Computed values

2H-NbS2 in P63/mmc, neutral B interstitial, 24-atom cell, Nb-rich
functional: PET-MAD-S 1.6 (machine-learned potential)
remark: doubtful: it includes the strain energy of another functional's geometry
formation enthalpy: -0.18 eV

C1b AuMnSn, neutral Mn vacancy defect (Vac(Mn)), 24-atom cell, from the pure elements
functional: BLYP
remark: doubtful: it includes the strain energy of another functional's geometry
formation enthalpy: -0.08 eV

delta-MoN in #186, neutral N self-interstitial (N(i)), 32-atom cell, Mo-rich
functional: PET-MAD-S 1.6 (machine-learned potential)
formation enthalpy: 7.90 eV

ScIn2AlN4 in C2/m, neutral Al-on-In antisite, 32-atom cell, from the pure elements
functional: PBEsol
formation enthalpy: -2.53 eV

R-phase BiFeO3, neutral antisite Bi on the Fe sublattice (Bi(Fe)), 30-atom cell, from the pure elements
functional: r2SCAN
formation enthalpy: 3.27 eV

Ge2Si in #156, neutral Ge vacancy defect (Vac(Ge)) (site 2 of 8), 36-atom cell, Ge-rich
functional: r2SCAN
remark: doubtful
formation enthalpy: 3.74 eV

ferroelectric LiO3Ta, neutral antisite Li on the Ta sublattice (Li(Ta)), 40-atom cell, from the pure elements
functional: PBE
formation enthalpy: 12.60 eV

BiSb3Se3Te3, neutral Se vacancy defect (Vac(Se)) (next to 2 Bi and 4 Sb) in a sheet, 20-atom cell, from the pure elements
functional: PBEsol+D3(BJ)
formation enthalpy: 2.24 eV

ordered Ge0.5Si2.5N4 in #6, neutral N vacancy defect (Vac(N)) (site 1 of 8), 28-atom cell, from the pure elements
functional: PBE+D3(BJ)
remark: doubtful: it includes the strain energy of another functional's geometry
formation enthalpy: 5.38 eV

hcp Re in P63/mmc, neutral H interstitial, 48-atom cell, from the pure elements
functional: PET-OMAD-S (machine-learned potential)
formation enthalpy: 0.07 eV

Ge2Si3Sn in #156, neutral antisite Ge on the Sn sublattice (Ge(Sn)), 24-atom cell, from the pure elements
functional: optB86b-vdW
remark: doubtful: it includes the strain energy of another functional's geometry
formation enthalpy: -0.46 eV

Sc4Y2O9 in R3, neutral Sc vacancy (5-fold site), 60-atom cell, from the pure elements
functional: PBE
remark: doubtful: it includes the strain energy of another functional's geometry
formation enthalpy: 11.40 eV

Al2InP3 in #44, neutral P vacancy defect (Vac(P)) (next to 3 Al and 1 In), 30-atom cell, from the pure elements
functional: RPBE
remark: doubtful: it includes the strain energy of another functional's geometry
formation enthalpy: 3.50 eV

CGe in #156, neutral Ge vacancy defect (Vac(Ge)) (site 4 of 5), 30-atom cell, C-rich
functional: LDA
remark: doubtful: it includes the strain energy of another functional's geometry
formation enthalpy: 8.12 eV

GaLiTe2 in #160, neutral Te vacancy defect (Vac(Te)) (next to 1 Ga and 3 Li), 28-atom cell, from the pure elements
functional: LDA
remark: doubtful: it includes the strain energy of another functional's geometry
formation enthalpy: 0.84 eV

Mg2Zn3O5 in R3m, neutral Mg interstitial, 30-atom cell, from the pure elements
functional: SevenNet-0 (machine-learned potential)
formation enthalpy: 1.04 eV

ordered Ge0.75Si0.25 in #166, neutral antisite Ge on the Si sublattice (Ge(Si)), 72-atom cell, Si-rich
functional: LDA
remark: doubtful: it includes the strain energy of another functional's geometry
formation enthalpy: -0.13 eV

Zr3CN2 in P-3m1, neutral N interstitial, 36-atom cell, from the pure elements
functional: LDA
remark: doubtful: it includes the strain energy of another functional's geometry
formation enthalpy: 1.57 eV

Al4As3Bi in #156, neutral As vacancy defect (Vac(As)) (site 1 of 3), 32-atom cell, from the pure elements
functional: MACE-MPA-0 (machine-learned potential)
formation enthalpy: 3.53 eV

HfZr3CN3 in R3m, neutral Hf-on-Zr antisite (site 3 of 3), 32-atom cell, from the pure elements
functional: PBEsol
formation enthalpy: -0.12 eV

AlZn in #166, neutral antisite Al on the Zn sublattice (Al(Zn)), 50-atom cell, Zn-rich
functional: LDA
formation enthalpy: 0.00 eV

ordered Cd0.4Zn0.6Se0.2Te0.8 in #8, neutral antisite Zn on the Cd sublattice (Zn(Cd)) (next to 3 Se and 1 Te), 30-atom cell, from the pure elements
functional: LDA
remark: doubtful: it includes the strain energy of another functional's geometry
formation enthalpy: 0.01 eV

Ge5Si6Sn in #156, neutral Ge vacancy defect (Vac(Ge)) (site 1 of 5), 36-atom cell, from the pure elements
functional: r2SCAN
remark: doubtful
formation enthalpy: 3.24 eV

GaIn5Se4Te2 in #156, neutral antisite Se on the Te sublattice (Se(Te)) (site 2 of 2), 36-atom cell, from the pure elements
functional: PBE+D3
remark: doubtful: it includes the strain energy of another functional's geometry
formation enthalpy: -0.63 eV

ordered PtGe0.25Si0.75 in #6, neutral interstitial H (H(i)), 32-atom cell, from the pure elements
functional: r2SCAN
formation enthalpy: 1.43 eV

Pb2TiNbO6 in P4/mmm, neutral O vacancy (next to 2 Nb), 30-atom cell, from the pure elements
functional: PBEsol
formation enthalpy: 5.28 eV

AgAl5S8 in F-43m, neutral Al vacancy (6-fold site), 28-atom cell, from the pure elements
functional: PBE
formation enthalpy: 4.98 eV

PtNi2Cu2Al5 in P3m1, neutral Al vacancy (next to 6 Al, 1 Cu and 4 Ni), 30-atom cell, from the pure elements
functional: LDA
formation enthalpy: 2.72 eV

GeBiSb3Te7 in P3m1, neutral Sb interstitial, 36-atom cell, from the pure elements
functional: LDA
remark: doubtful: it includes the strain energy of another functional's geometry
formation enthalpy: 1.89 eV

ordered Cd0.75Hg0.25Te in #6, neutral antisite Hg on the Cd sublattice (Hg(Cd)) (site 2 of 3), 32-atom cell, from the pure elements
functional: PET-OMat-S+D3(BJ) (machine-learned potential)
formation enthalpy: 0.55 eV

Al4TaTi in #38, neutral interstitial H (H(i)), 36-atom cell, from the pure elements
functional: PET-OMat-S (machine-learned potential)
formation enthalpy: 0.37 eV

AlGaO3 in #161, neutral Al vacancy defect (Vac(Al)), 40-atom cell, from the pure elements
functional: PET-OMat-S (machine-learned potential)
formation enthalpy: 11.71 eV